Simulation summary

HSE06 + one-dimensional multiphonon theory gives interstitial P in zinc-blende InP (F-43m) (net spin 0 μB at charge +3 and 1 μB at charge +2) (remark: one charge is never the lowest (negative U); one vibration describes it poorly; such values missed their lab check badly, and real capture can be far faster) a direct multiphonon hole capture cross-section at 300 K, charge state +2 of 9.9e-18 cm², a direct multiphonon hole capture cross-section at 150 K, charge state +2 of 2e-19 cm², a direct multiphonon hole capture cross-section at 450 K, charge state +2 of 4.1e-17 cm², a hole capture coefficient Cp at 300 K by direct multiphonon capture, initial charge state +2 of 1.4e-10 cm³/s and an Ea(σp) near 300 K, q = +2 before capture of 0.11 eV.
HSE06 + one-dimensional multiphonon theory predicts that the fluorine–vacancy complex (FO–VO) in α-aluminum(III) oxide (net spin 0 μB at charge +1 and 1 μB at charge 0, in a metastable form at charge +1) (remark: such values missed their lab check badly, and real capture can be far faster) has an electron-capture cross section of the +1 charge state at 300 K, direct multiphonon process of 2.6e-14 cm², an electron-capture cross section of the +1 charge state at 150 K, direct multiphonon process of 5.7e-14 cm², an electron-capture cross section of the +1 charge state at 450 K, direct multiphonon process of 1.6e-14 cm², a direct multiphonon electron capture coefficient at 300 K for the defect in charge state +1 of 5e-07 cm³/s and a local Arrhenius activation energy of the electron-capture cross-section σn at about 300 K, trap charge +1 before capture of -0.03 eV.
DD-r²SCAN + one-dimensional multiphonon theory with HSE06 coupling gives a substitutional arsenic impurity at the oxygen site (AsO) in m-zirconium(IV) oxide (on the O site with 3 Zr neighbours at a mean 2.09 Å, net spin 1 μB at charge 0 and 0 μB at charge -1) (remark: it has rearranged away from the named sites; one charge is never the lowest (negative U); such values missed their lab check badly, and real capture can be far faster) an electron-capture cross section of the 0 charge state at 300 K, direct multiphonon process of 1.7e-19 cm².
HISS + one-dimensional multiphonon theory with HSE06 coupling gives C on O's site in hexagonal La2O3 (P-3m1) (net spin 1 μB at charge +1 and 2 μB at charge 0, in a metastable form at charge +1) (remark: one charge is never the lowest (negative U); a lower electronic state was found; the host also self-traps holes; depends on where the coupling is taken; such values missed their lab check badly, and real capture can be far faster) a direct multiphonon hole capture cross-section at 300 K, charge state 0 of 3.2e-22 cm².
r²SCAN + one-dimensional multiphonon theory with HSE06 coupling gives the tin–vacancy complex (SnGa–VIn) in indium gallium zinc oxide (P2/m) (with its cations ordered, on the In site with 6 O neighbours at a mean 2.19 Å, net spin 1 μB at charge -1 and 0 μB at charge -2) (remark: the same atoms are lower as another defect; such values missed their lab check badly, and real capture can be far faster) an electron-capture cross section of the -1 charge state at 300 K, direct multiphonon process of 3.9e-21 cm².
HISS + one-dimensional multiphonon theory with HSE06 coupling gives the scandium–vacancy complex (ScHf–VO) in monoclinic hafnium(IV) oxide (on the O site with 4 Hf neighbours at a mean 2.20 Å, net spin 0 μB at charge -1 and 1 μB at charge -2) (remark: the pair isn't bound at some charges; such values missed their lab check badly, and real capture can be far faster) an electron-capture cross section of the -1 charge state at 300 K, direct multiphonon process of 4.7e-18 cm².
DD-r²SCAN + one-dimensional multiphonon theory with HSE06 coupling predicts that the carbon–fluorine complex (C_i–F_i) in elemental silicon (net spin 1 μB at charge 0 and 0 μB at charge -1) (remark: other routes probably dominate; such values missed their lab check badly, and real capture can be far faster) has an electron-capture cross section of the 0 charge state at 300 K, direct multiphonon process of 6.6e-17 cm².
r²SCAN + one-dimensional multiphonon theory with HSE06 coupling gives Si on Zn's site next to interstitial H in wurtzite ZnO (P63mc) (net spin 1 μB at charge +2 and 0 μB at charge +1) (remark: one charge is never the lowest (negative U); the pair isn't bound at some charges; near or past the s-wave limit, so it only shows fast capture; such values missed their lab check badly, and real capture can be far faster) an electron-capture cross section of the +2 charge state at 300 K, direct multiphonon process of 1e-11 cm².
r²SCAN + one-dimensional multiphonon theory with HSE06 coupling gives an yttrium monovacancy (VY) in cubic yttrium sesquioxide (on the Y site with 6 O neighbours at a mean 2.28 Å, net spin 1 μB at charge 0 and 0 μB at charge -1) (remark: one charge is never the lowest (negative U); the host also self-traps holes; from an extrapolated curve; near or past the s-wave limit, so it only shows fast capture; such values missed their lab check badly, and real capture can be far faster) a direct multiphonon hole capture cross-section at 300 K, charge state -1 of 4.7e-14 cm².
DD-r²SCAN + one-dimensional multiphonon theory with HSE06 coupling gives the magnesium–carbon complex (Mg_Si–C_i) in 4H-carborundum (on the quasi-cubic site of Si, net spin 1 μB at charge +1 and 0 μB at charge 0, in a metastable form at charge 0) (remark: it has rearranged away from the named sites; from an extrapolated curve; such values missed their lab check badly, and real capture can be far faster) a direct multiphonon hole capture cross-section at 300 K, charge state 0 of 4e-16 cm².
HSE06 + one-dimensional multiphonon theory predicts that a vacancy of O next to a vacancy of O in HfZrO4 (Pc) (on the O site with 2 Hf + 1 Zr neighbours at a mean 2.11 Å and the O site with 2 Hf + 2 Zr neighbours at a mean 2.19 Å, net spin 0 μB at charge +2 and 1 μB at charge +1) (remark: from an extrapolated curve; near or past the s-wave limit, so it only shows fast capture; such values missed their lab check badly, and real capture can be far faster) has an electron-capture cross section of the +2 charge state at 300 K, direct multiphonon process of 1.9e-14 cm², an electron-capture cross section of the +2 charge state at 150 K, direct multiphonon process of 1.9e-14 cm², an electron-capture cross section of the +2 charge state at 450 K, direct multiphonon process of 2e-14 cm², a direct multiphonon electron capture coefficient at 300 K for the defect in charge state +2 of 1.6e-07 cm³/s and a local Arrhenius activation energy of the electron-capture cross-section σn at about 300 K, trap charge +2 before capture of 0.00 eV.
HISS + one-dimensional multiphonon theory with HSE06 coupling predicts that a substitutional fluorine impurity at the arsenic site (FAs) in gallium monoarsenide (net spin 0 μB at charge +2 and 1 μB at charge +1) (remark: one charge is never the lowest (negative U); such values missed their lab check badly, and real capture can be far faster) has a direct multiphonon hole capture cross-section at 300 K, charge state +1 of 8.2e-17 cm².
HISS + one-dimensional multiphonon theory with HSE06 coupling gives Ge on Si's site next to a vacancy of O in α-quartz SiO2 (P3221) (net spin 0 μB at charge +2 and 1 μB at charge +1) (remark: one charge is never the lowest (negative U); an unsure charge correction; the carrier changes its orbital on the way; one vibration describes it poorly; from an extrapolated curve; other routes probably dominate; such values missed their lab check badly, and real capture can be far faster) an electron-capture cross section of the +2 charge state at 300 K, direct multiphonon process of 1.3e-17 cm².
HISS + one-dimensional multiphonon theory with HSE06 coupling predicts that the hydrogen–oxygen complex (H_i–O_i) in c-diindium trioxide (net spin 1 μB at charge 0 and 0 μB at charge -1) (remark: one charge is never the lowest (negative U); the host also self-traps holes; from an extrapolated curve; near or past the s-wave limit, so it only shows fast capture; such values missed their lab check badly, and real capture can be far faster) has a direct multiphonon hole capture cross-section at 300 K, charge state -1 of 2.1e-14 cm².
r²SCAN + one-dimensional multiphonon theory with HSE06 coupling predicts that a substitutional niobium impurity at the magnesium site (NbMg) in magnesium monoxide (net spin 1 μB at charge +2 and 2 μB at charge +1) (remark: the carrier changes its orbital on the way; from an extrapolated curve; other routes probably dominate; such values missed their lab check badly, and real capture can be far faster) has an electron-capture cross section of the +2 charge state at 300 K, direct multiphonon process of 2.7e-22 cm².
r²SCAN + one-dimensional multiphonon theory with HSE06 coupling predicts that a substitutional yttrium impurity at the calcium site (YCa) in fluorite calcium difluoride (net spin 1 μB at charge 0 and 0 μB at charge -1, in a metastable form at charge 0) (remark: one charge is never the lowest (negative U); such values missed their lab check badly, and real capture can be far faster) has an electron-capture cross section of the 0 charge state at 300 K, direct multiphonon process of 1.1e-14 cm².
DD-r²SCAN + one-dimensional multiphonon theory with HSE06 coupling gives the phosphorus–gallium complex (P_N–Ga_i) in gallium mononitride (net spin 1 μB at charge +2 and 0 μB at charge +1) (remark: one charge is never the lowest (negative U); depends on where the coupling is taken; such values missed their lab check badly, and real capture can be far faster) a direct multiphonon hole capture cross-section at 300 K, charge state +1 of 4.1e-22 cm².
DD-r²SCAN + one-dimensional multiphonon theory with HSE06 coupling gives the carbon–hafnium complex (CSi–HfSi) in β-trisilicon tetranitride (P63/m) (net spin 1 μB at charge +1 and 0 μB at charge 0, in a metastable form at charge +1) (remark: from an extrapolated curve; near or past the s-wave limit, so it only shows fast capture; such values missed their lab check badly, and real capture can be far faster) a direct multiphonon hole capture cross-section at 300 K, charge state 0 of 4.7e-14 cm².
DD-r²SCAN + one-dimensional multiphonon theory with HSE06 coupling gives the nitrogen–vacancy complex (NO–VO) in β-gallium sesquioxide (on the O site with 4 Ga neighbours at a mean 2.01 Å and the O site with 3 Ga neighbours at a mean 1.87 Å, net spin 1 μB at charge +2 and 0 μB at charge +1, in a metastable form at charge +1) (remark: other routes probably dominate; such values missed their lab check badly, and real capture can be far faster) an electron-capture cross section of the +2 charge state at 300 K, direct multiphonon process of 3.1e-18 cm².
HISS + one-dimensional multiphonon theory with HSE06 coupling predicts that the hydrogen interstitial (H_i) in cubic boron nitride (net spin 1 μB at charge 0 and 0 μB at charge -1, in a metastable form at charge -1) (remark: such values missed their lab check badly, and real capture can be far faster) has an electron-capture cross section of the 0 charge state at 300 K, direct multiphonon process of 6.9e-14 cm².
r²SCAN + one-dimensional multiphonon theory with HSE06 coupling gives a substitutional manganese impurity at the titanium site (MnTi) in rutile titanium(IV) oxide (P42/mnm) (net spin 3 μB at charge 0 and 4 μB at charge -1) (remark: depends on the cell's size; from an extrapolated curve; such values missed their lab check badly, and real capture can be far faster) an electron-capture cross section of the 0 charge state at 300 K, direct multiphonon process of 3.4e-16 cm².
HSE06 + one-dimensional multiphonon theory gives a substitutional hafnium impurity at the aluminum site (HfAl) in aluminium nitride (net spin 0 μB at charge +1 and 1 μB at charge 0) (remark: the carrier changes its orbital on the way; from an extrapolated curve; such values missed their lab check badly, and real capture can be far faster) an electron-capture cross section of the +1 charge state at 300 K, direct multiphonon process of 6.2e-14 cm², an electron-capture cross section of the +1 charge state at 150 K, direct multiphonon process of 1.4e-13 cm², an electron-capture cross section of the +1 charge state at 450 K, direct multiphonon process of 3.7e-14 cm², a direct multiphonon electron capture coefficient at 300 K for the defect in charge state +1 of 1.3e-06 cm³/s and a local Arrhenius activation energy of the electron-capture cross-section σn at about 300 K, trap charge +1 before capture of -0.03 eV.
HISS + one-dimensional multiphonon theory with HSE06 coupling predicts that a substitutional yttrium impurity at the zirconium site (YZr) in zircon-type ZrSiO4 (net spin 2 μB at charge +1 and 1 μB at charge 0) (remark: such values missed their lab check badly, and real capture can be far faster) has a direct multiphonon hole capture cross-section at 300 K, charge state 0 of 3e-15 cm².
DD-r²SCAN + one-dimensional multiphonon theory with HSE06 coupling predicts that the vacancy–oxygen complex (V_Ge–O_i) in zinc blende SiGe (an ordered alloy, net spin 1 μB at charge -1 and 0 μB at charge -2) (remark: the same atoms are lower as another defect; such values missed their lab check badly, and real capture can be far faster) has an electron-capture cross section of the -1 charge state at 300 K, direct multiphonon process of 1.5e-16 cm².